First-principles data

When MgCaCsCl$_{5}$ (space group C2/c) is calculated with r²SCAN+rVV10, the volume is 32 Å³ per atom.